{"formula": "MoAu2PtO6", "sg": "P2/c", "xc": "r2SCAN", "net magnetic moment [μB per atom]": 0.00}
{"formula": "Ga2BeTe2", "sg": "P-3m1", "xc": "r2SCAN+rVV10", "net magnetic moment [μB per atom]": 0.00}
{"formula": "NaCl-type LaSe", "xc": "r2SCAN", "net magnetic moment [μB per atom]": 0.00}
{"formula": "WNa2S4", "sg": "Fd-3m", "xc": "HSE06", "net magnetic moment [μB per atom]": 0.00}